Compound, System, Functional, Remark, Result
"freestanding (111)-oriented ZrO2 thin film 3 cation layers thick, cut from the ferroelectric orthorhombic Pca2_1 phase", "polarization along c, 1 F⁻ adsorbed on the positive surface and 1 O replaced by F on the negative surface per 46 Å² cell", r2SCAN+rVV10, not checked against measurements; the k-mesh can miss a band edge, E_ea relative to the bulk conduction-band edge (positively polarised face) 3.20 eV; electron affinity from the bulk CBM at the negative polar surface 2.88 eV
"freestanding Hf0.5Zr0.5O2 membrane with (110) faces and 8 cation layers, derived from the monoclinic P21/c polymorph", "Hf and Zr ordered in alternating planes, 3 × (O → NH) per face per 38 Å² surface cell", one-shot HSE06 on r2SCAN+rVV10 orbitals and geometries, not checked against measurements; sensitive to the arrangement of H; the k-mesh can miss a band edge, "mean electron affinity χ of the two faces, referenced to the bulk conduction band minimum 0.64 eV"
a free-standing (101) film of 6 cation layers cut from rutile (P42/mnm) TiO2, "2×1 cell, with 2 × (O replaced by 2 F) on each face per 50 Å² cell", one-shot HSE06 on r2SCAN+rVV10 orbitals and geometries, not checked against measurements; one-shot gaps come out too wide in this compound; the k-mesh can miss a band edge, "mean electron affinity χ of the two faces, referenced to the bulk conduction band minimum 5.06 eV"
"freestanding HfO2 membrane with (001) faces and 4 cation layers, derived from the monoclinic P21/c polymorph", adsorbate-free, one-shot HSE06 on r2SCAN+rVV10 orbitals and geometries, not checked against measurements; the k-mesh can miss a band edge, "mean electron affinity χ of the two faces, referenced to the bulk conduction band minimum 2.79 eV"